Computed values

We ran GGA-PBEsol on YInSiGeO7 (space group P1) (remark: doubtful: it includes the strain energy of another functional's geometry) and found that its enthalpy of mixing ΔH_mix from the C2 end members YInSi2O7 and YInGe2O7 is 6.436 meV/atom.